Q: What does PW91 give for a neutral Cd vacancy in CdZnSn2O6 [R3] (40-atom cell)?
A: The net spin magnetization integrated over the cell is 2 Bohr magnetons and the highest spin magnetic moment among all atomic sites is 0.109 Bohr magnetons.

Q: What does PBE give for PdRuSi<sub>4</sub>(11-20) [R-3m, rhombohedral] (6.1 Å film)?
A: The vacuum work function is 4.63 eV.

Task: estimate the PBE result for La substituting for Sm in SmO [Fm-3m] (25% La).
Answer: net spin magnetization integrated over the cell 17.72 Bohr magnetons and highest spin magnetic moment among all atomic sites 5.606 Bohr magnetons

Task: estimate the LDA result for Si<sub>2</sub>GeN<sub>4</sub>(010) [P2<sub>1</sub>/m, monoclinic] (4.4 Å film).
Answer: mean nearest-neighbour distance 1.690 angstrom, film thickness measured between the outermost atomic centers 3.627 angstrom and closest atom–atom distance 1.608 angstrom